{"formula": "Al3ScC3", "sg": "P63/mmc, no. 194", "case": "substitutional magnesium impurity at the aluminum site, Wyckoff 4f, x = 1/3, y = 2/3, z = 0.63", "xc": "r2SCAN with HSE06 band edges", "acceptor level (0/1-) above Ev [eV]": 0.00, "acceptor level (0/1-) below Ec [eV]": 0.74}
{"formula": "La2O4", "sg": "C2/m, no. 12", "case": "substitutional carbon impurity at the oxygen site, Wyckoff 4i, at 0.43 0 0.57 in direct coordinates", "xc": "HSE06", "double donor level (2+/1+) above Ev [eV]": 1.58, "double donor level (2+/1+) below Ec [eV]": 3.70, "donor level (1+/0) above Ev [eV]": 2.55, "donor level (1+/0) below Ec [eV]": 2.72, "acceptor level (0/1-) above Ev [eV]": 3.64, "acceptor level (0/1-) below Ec [eV]": 1.64}